compound	space group	functional	result
Zr4CON2	P2/m	r²SCAN	unscreened Drude ħω_p 5.59 eV; lowest unscreened intraband plasma energy over electric-field directions 4.13 eV; lowest plasmon energy ħω_pl 15.69 eV; quasi-static Q_LSPR (−ε_1/ε_2) at 633 nm 1.3; total solar absorptance of an opaque surface 28 %; light transmittance τ_v of a 10 nm layer 46 %
intermetallic ScHf₅Co₆	#71	r²SCAN	Bader partial charge averaged over Sc sites 1.49 e; Bader partial charge averaged over Hf sites 1.37 e; Bader partial charge averaged over Co sites -1.39 e